Computed values

1. orthorhombic In4GaB2N7 [Imm2, #44]: r2SCAN orientationally averaged effective hole mass (harmonic average) 0.266 m_0
2. monoclinic C6H4N2O4 [P2_1/c, #14]: SCAN+rVV10 (remark: doubtful) orientationally averaged effective hole mass (harmonic average) 4.716 m_0
3. monoclinic Mg2CdHg3O6 [C2/m, #12]: r2SCAN orientationally averaged effective hole mass (harmonic average) 1.630 m_0, VRH shear modulus G 23.39 GPa, modulus of elasticity (Hill average) 65.16 GPa, Poisson's ratio (Hill) 0.393, longitudinal acoustic velocity (polycrystalline average) 3.990 km s⁻¹
4. zinc aluminate spinel, +1.5% [001]/[110] shear strain: PBEsol (remark: doubtful) orientationally averaged effective hole mass (harmonic average) 0.884 m_0
5. rhombohedral Ag2MgC2O6 [R-3, #148], in the unit cell of Na2MgC2O6: PBEsol (remark: doubtful) orientationally averaged effective hole mass (harmonic average) 3.490 m_0
6. trigonal Ba2CaSe3 [P-3m1, #164]: PBEsol orientationally averaged effective hole mass (harmonic average) 0.466 m_0, VRH shear modulus G 24.76 GPa, modulus of elasticity (Hill average) 62.42 GPa, c11 72.35 GPa, c12 24.54 GPa
7. Cs2NiBrCl5 [I4mm], +1.2% biaxial strain in the (001) plane: HSE06 (remark: doubtful) orientationally averaged effective hole mass (harmonic average) 1.888 m_0
8. monoclinic Mg2Ta2O7 [C2/m, #12], uniaxial [100] strain of -1%: r2SCAN orientationally averaged effective hole mass (harmonic average) 1.583 m_0, median photon energy hν for optical transitions 9.236 eV, strain-induced change in total energy 0.733 meV per atom, uniaxial stress (+ tensile, − compressive) -1.561 GPa
9. tetragonal mercuric tungstate [I4_1/a, #88]: BEEF-vdW orientationally averaged effective hole mass (harmonic average) 2.643 m_0
10. orthorhombic Cu4CdHgBr8 [Amm2, #38]: optB88-vdW orientationally averaged effective hole mass (harmonic average) 0.652 m_0
11. sphalerite zinc telluride, +3.6% [110]/[001] shear strain: MS-B86bl orientationally averaged effective hole mass (harmonic average) 0.209 m_0, strain-induced change in total energy 3.893 meV per atom, τ 1.092 GPa [lab value: unstrained ZnTe (zincblende, F-43m): hole mass 0.68 m_e (300 K)]
12. C22H24S2 [P-1]: r2SCAN+D4 (remark: doubtful) orientationally averaged effective hole mass (harmonic average) 3.577 m_0
13. YAlCO [R-3m], -2.4% uniaxial strain along [11-20], other dimensions held: vdW-DF-C09 orientationally averaged effective hole mass (harmonic average) 0.428 m_0
14. monoclinic Zn2Al2SiGeO8F2 [C2, #5]: rev-vdW-DF2+U orientationally averaged effective hole mass (harmonic average) 2.794 m_0
15. triclinic C16Cl8N2 [P-1, #2]: HSE06+D3(BJ) (remark: doubtful) orientationally averaged effective hole mass (harmonic average) 5.030 m_0
16. orthorhombic PbCdSe2 [Pmc2_1, #26]: PBEsol orientationally averaged effective hole mass (harmonic average) 0.553 m_0, median photon energy hν for optical transitions 3.800 eV
17. rhombohedral Au3NbSe3Te [R3m, #160]: SCAN orientationally averaged effective hole mass (harmonic average) 0.363 m_0
18. S [P21/c], at 8 GPa: AK13 orientationally averaged effective hole mass (harmonic average) 1.256 m_0
19. quadruple perovskite Cs4CdBi2Cl12: rSCAN orientationally averaged effective hole mass (harmonic average) 1.267 m_0
20. Sr4TeSe3 [P4/mmm]: r2SCAN orientationally averaged effective hole mass (harmonic average) 0.426 m_0
21. triclinic C9H5N [P-1, #2]: r2SCAN+rVV10 orientationally averaged effective hole mass (harmonic average) 3.053 m_0
22. ScBr2I [C2/m]: r2SCAN+D3(BJ) orientationally averaged effective hole mass (harmonic average) 0.745 m_0, VRH shear modulus G 8.08 GPa, modulus of elasticity (Hill average) 20.66 GPa, Poisson's ratio (Hill) 0.279
23. trigonal calcium astatide [P-3m1, #164], biaxial ε_∥ = +3%, (0001) plane: PBEsol orientationally averaged effective hole mass (harmonic average) 0.568 m_0
24. monoclinic GaAl5P4As2 [Cm, #8], biaxial ε_∥ = -1%, (001) plane: LDA orientationally averaged effective hole mass (harmonic average) 0.347 m_0, strain-induced change in total energy 1.986 meV per atom, average in-plane normal stress (+ tensile, − compressive) -1.558 GPa
25. monoclinic Bi4Sb2Te9 [Cm, #8]: r2SCAN+D3(BJ) orientationally averaged effective hole mass (harmonic average) 0.144 m_0
26. rhombohedral LiGaMn2O6 [R3, #146], FM state: r2SCAN orientationally averaged effective hole mass (harmonic average) 2.903 m_0, largest local magnetic moment (spin contribution) 2.882 μ_B
27. orthorhombic LaInCaTe3 [Cmcm, #63]: BEEF-vdW orientationally averaged effective hole mass (harmonic average) 0.675 m_0
28. monoclinic CsZn2I5 [C2, #5]: SCAN (remark: doubtful) orientationally averaged effective hole mass (harmonic average) 1.239 m_0
29. rhombohedral InGaCdO4 [R3m, #160]: LDA orientationally averaged effective hole mass (harmonic average) 0.888 m_0
30. MgZn4SeTe4 [R3m]: PBEsol orientationally averaged effective hole mass (harmonic average) 0.218 m_0
31. AgC2N3 [Cmcm]: PBEsol (remark: doubtful) orientationally averaged effective hole mass (harmonic average) 1.241 m_0
32. SnGeSSe [Pm]: rev-vdW-DF2 orientationally averaged effective hole mass (harmonic average) 0.282 m_0